Calculations on hexafluoroacetylacetone (enol) adsorbed on amorphous SiO2 with 4.1 OH per nm² (molecular adsorption, coverage 0.69 nm⁻²) with r2SCAN+rVV10 (remark: one small patch, and a learned potential made the glass; the surface is metastable, as it has a lower form) yield a min. d(H···O), H-bond with surface O-H as the donor of 1.84 angstrom, a largest C-F bond length change upon adsorption of 0.021 angstrom, a largest O-H bond length change upon adsorption of -0.014 angstrom and a largest-magnitude change in C-C bond length on adsorption (signed) of -0.013 angstrom.